Crystal & Symmetry & Functional & Result \\
\hline
Sc2PtSn2 & C2/m, No. 12 & DFT-r2SCAN & per-atom electron population of the occupied Sn(5p) states 3.1; centroid of the occupied Sn 5p PDOS (EF = 0) -3.20 eV \\
Y4GaN3 & P63/mmc, No. 194 & DFT-r2SCAN & per-atom electron population of the occupied Y(4d) states 1.6; centroid of the occupied Y 4d PDOS (EF = 0) -2.93 eV; per-atom electron population of the occupied Ga(4s) states 1.3; centroid of the occupied Ga 4s PDOS (EF = 0) -5.49 eV; per-atom electron population of the occupied Ga(4p) states 2.2; centroid of the occupied Ga 4p PDOS (EF = 0) -1.29 eV \\